Calculated properties

- trigonal Ir₂ScO₆ in P3̄1m: r2SCAN absolute value of eQV_zz/h at the iridium nucleus 150 MHz, highest Ir NQR frequency 74.9 MHz
- hexagonal IrBa in P6₃/mmc: r2SCAN absolute value of eQV_zz/h at the iridium nucleus 258 MHz, highest Ir NQR frequency 129 MHz
- orthorhombic GaIr₂Sc₂ in Immm: r2SCAN absolute value of eQV_zz/h at the iridium nucleus 794 MHz, highest Ir NQR frequency 441 MHz
- BaAuGe in P-6m2: r2SCAN absolute value of eQV_zz/h at the gold nucleus 393 MHz, highest Au NQR frequency 196 MHz
- CuAuSn6 in C2/m: r2SCAN absolute value of eQV_zz/h at the gold nucleus 108 MHz, highest Au NQR frequency 54.9 MHz
- tetragonal PtIrNi₂ in P4/mmm: r2SCAN absolute value of eQV_zz/h at the iridium nucleus 151 MHz, highest Ir NQR frequency 75.4 MHz, principal component of the electric field gradient at the platinum site 6.77 ×10²¹ V/m², platinum electric field gradient (EFG) asymmetry parameter 0.00
- orthorhombic Zn₂AuSrSi in Imm2: r2SCAN absolute value of eQV_zz/h at the gold nucleus 189 MHz, highest Au NQR frequency 108 MHz
- orthorhombic IrNi₂B in Cmcm: r2SCAN absolute value of eQV_zz/h at the iridium nucleus 153 MHz, highest Ir NQR frequency 76.9 MHz
- tetragonal Ir₄TiMg₃ in P4/mmm: r2SCAN absolute value of eQV_zz/h at the iridium nucleus 86.8 MHz, highest Ir NQR frequency 43.4 MHz
- triclinic AuBiK₂Cl₆ in P1: r2SCAN+rVV10 absolute value of eQV_zz/h at the gold nucleus 479 MHz, highest Au NQR frequency 240 MHz
- monoclinic AuNiBa₃ in C2/m: r2SCAN+rVV10 absolute value of eQV_zz/h at the gold nucleus 107 MHz, highest Au NQR frequency 53.8 MHz
- tetragonal IrCo₂Pa in P4/mmm: r2SCAN absolute value of eQV_zz/h at the iridium nucleus 414 MHz, highest Ir NQR frequency 207 MHz